Calculated properties

[r2SCAN meta-GGA] AuEu3 [Pnma], europium-151 Mössbauer spectra: ⟨δ⟩ relative to EuF3 = -5.9 mm/s